DFT results

1T-CrSe2, (0001)-plane biaxial strain: +3%, cell clamped out of plane by rev-vdW-DF2 => mean nearest-neighbour (NN) spacing 2.505 Å, shortest Se–neighbor distance in the first coordination shell 2.505 Å, longest Se–X distance (X = first-shell neighbor) 2.505 Å
AlIn2ScN4 [Cm, no. 8], keeping the In2GaAlN4 lattice by PBE => mean nearest-neighbour (NN) spacing 1.989 Å, average distance from the Sc site to its 4 nearest neighbors 2.063 Å
Ti2N [P-3m1], on the lattice of Ti2O by PBEsol => mean nearest-neighbour (NN) spacing 2.066 Å, average distance from the N site to its 6 nearest neighbors 2.066 Å
BiSbSe3, sheet by r2SCAN => mean nearest-neighbour (NN) spacing 2.783 Å, height difference Δz between the highest and lowest atoms 6.983 Å, unit-cell parameter a 4.089 Å, unit-cell edge length b 7.156 Å, Se-site bond distance averaged over the first neighbor shell 2.949 Å
Fe2PtNi9 [P4/mmm], +2% uniaxial strain along [100], other dimensions held by PBE => mean nearest-neighbour (NN) spacing 2.502 Å, shortest Pt–neighbor distance in the first coordination shell 2.561 Å, longest Pt–X distance (X = first-shell neighbor) 2.621 Å
SnMn3N [R-3m, no. 166], (0001)-plane biaxial strain: +1.5%, cell clamped out of plane by PBE => mean nearest-neighbour (NN) spacing 2.175 Å, shortest Sn–neighbor distance in the first coordination shell 2.823 Å, longest Sn–X distance (X = first-shell neighbor) 2.869 Å
TiBi2MgO6 [R-3, no. 148], (0001)-plane biaxial strain: +1.5%, cell clamped out of plane by PBEsol => mean nearest-neighbour (NN) spacing 2.073 Å, shortest Bi–neighbor distance in the first coordination shell 2.402 Å
Al3Y2Cd3 [P-6m2, no. 187], keeping the Cd3Y2In3 lattice by PBEsol => mean nearest-neighbour (NN) spacing 2.941 Å, Al-site bond distance averaged over the first neighbor shell 3.234 Å